When an O atom (bonded to 2 In and 2 Zn; 2.52 Å from the defect) at an O vacancy holding one H (charge +1; as H on metal; the missing O was bonded to 2 In, 1 Ga and 1 Zn; nearest metals Ga at 1.8 Å, Zn at 2.2 Å, In at 2.6 Å, In at 2.8 Å and Ga at 3.3 Å) in InGaZnO4 (amorphous, quench rate = 270 K/ps) is calculated with r2SCAN meta-GGA (remark: not checked against measurements; a learned potential made the glass; without the cell's charged background, about 0.2 eV higher per unit of positive charge; with the core hole its sign may differ), the O 1s binding energy shift in the initial-state approximation, relative to the O mean in the pristine film is -0.16 eV and the initial-state O 1s core-level shift (CLS) from the same atom's binding energy in the pristine structure is 0.41 eV.